Calculations on a (001)-oriented surface of monoclinic Ti3Se4 [#12] (half a plane of Se termination above half a plane of Ti, half a plane of Se and Ti) with DFT (r2SCAN) yield an outer atoms move out from slab middle (Se) of -0.05 Å. Calculations on the (001) surface of SrAuIn [Pnma] (ending in In over Au) with DFT (r2SCAN) yield an outer atoms move out from slab middle (In) of 0.04 Å. With DFT (r2SCAN), we obtain for the (010) surface of Na2CrO4 [Cmcm] (ending in half a plane of O over Na) an outer atoms move out from slab middle (O) of -0.12 Å. With DFT (r2SCAN), we obtain for a (100)-oriented surface of RhInO3 perovskite (2 O termination above InO) an outer atoms move out from slab middle (O) of -0.20 Å. Calculations on the (10-14) surface of α-NaFeO2-type SrHfN2 [R-3m] (ending in N over SrHf) with DFT (r2SCAN) yield an outer atoms move out from slab middle (N) of -0.15 Å. With DFT (r2SCAN), we obtain for a (001)-oriented surface of tetragonal MoRh2O6 [#136] (Rh termination above 2 O) an outer atoms move out from slab middle (Rh) of -0.12 Å. With DFT (r2SCAN), we obtain for a (0001)-oriented surface of dolomite (CaMgC2O6) (half a plane of Ca termination above CO3) an outer atoms move out from slab middle (Ca) of -0.34 Å. With r2SCAN+rVV10, we obtain for a (100)-oriented surface of orthorhombic LiRbBr2 [#63] (LiRbBr2 termination above LiRbBr2) an outer atoms move out from slab middle (Br) of 0.07 Å, an outer atoms move out from slab middle (Li) of -0.59 Å and an outer atoms move out from slab middle (Rb) of -0.05 Å. Calculations on a (110)-oriented surface of cubic TaTi3N [#221] (half a plane of Ti termination above TiTaN) with DFT (r2SCAN) yield an outer atoms move out from slab middle (Ti) of -0.33 Å. With r2SCAN+rVV10, we obtain for a (010)-oriented surface of monoclinic Sr3Si2As4 [#15] (Sr termination above SrAs2) an outer atoms move out from slab middle (Sr) of -0.16 Å. Calculations on a (101)-oriented surface of tetragonal Nb2Sr3O7 [#139] (half a plane of Sr termination above O, Sr and O) with DFT (r2SCAN) yield an outer atoms move out from slab middle (Sr) of -0.30 Å. With DFT (r2SCAN), we obtain for a (10-11)-oriented surface of trigonal Sn5Li13 [#164] (half a plane of Sn termination above Li, Li, Li, Li, Sn, Li, Li and Sn) an outer atoms move out from slab middle (Sn) of -0.29 Å. Calculations on the (010) surface of NH4NaMnP2O7·3H2O [Cc] (ending in H over 2 H) with r2SCAN+U yield an outer atoms move out from slab middle (H) of 0.30 Å. With DFT (r2SCAN), we obtain for a (0001)-oriented surface of trigonal CaSiTeO6 [#149] (half a plane of Ca termination above 3 O) an outer atoms move out from slab middle (Ca) of -0.46 Å. Calculations on the (021) surface of In2Te [Cmcm] (ending in Te over In) with r2SCAN+rVV10 yield an outer atoms move out from slab middle (Te) of 0.39 Å. With DFT (r2SCAN), we obtain for the (110) surface of NdP [Fm-3m] (ending in half a plane of NdP over NdP) an outer atoms move out from slab middle (Nd) of -0.23 Å and an outer atoms move out from slab middle (P) of -0.11 Å. Calculations on a (10-10)-oriented surface of hexagonal Ga5IrSc3 [#189] (Sc termination above Ga) with DFT (r2SCAN) yield an outer atoms move out from slab middle (Sc) of -0.15 Å. Calculations on the (100) surface of HgCdS2 [Pmn21] (ending in HgCdS2 over HgCdS2) with r2SCAN+rVV10 yield an outer atoms move out from slab middle (Hg) of -0.20 Å, an outer atoms move out from slab middle (Cd) of -0.59 Å and an outer atoms move out from slab middle (S) of 0.10 Å. Calculations on a (0001)-oriented surface of hexagonal ZnEuGe [#194] (half a plane of Eu termination above ZnGe) with DFT (r2SCAN) yield an outer atoms move out from slab middle (Eu) of -0.31 Å. Calculations on the (0001) surface of Sr2MgH6 [P-3m1] (ending in Sr over 3 H) with DFT (r2SCAN) yield an outer atoms move out from slab middle (Sr) of -0.14 Å. With DFT (r2SCAN), we obtain for a (31-1)-oriented surface of monoclinic Ru3Sr2O8 [#12] (O termination above O and Ru) an outer atoms move out from slab middle (O) of -0.13 Å. With DFT (r2SCAN), we obtain for the (110) surface of Y3SnC [Pm-3m] (ending in half a plane of Y over YSnC) an outer atoms move out from slab middle (Y) of -0.31 Å. With DFT (r2SCAN), we obtain for a (101)-oriented surface of orthorhombic CaBaO2 [#62] (Ba termination above O and Ba) an outer atoms move out from slab middle (Ba) of -0.17 Å. Calculations on a (001)-oriented surface of tetragonal BeCu2SiS4 [#121] (half a plane of Cu termination above 2 S) with DFT (r2SCAN) yield an outer atoms move out from slab middle (Cu) of -0.87 Å.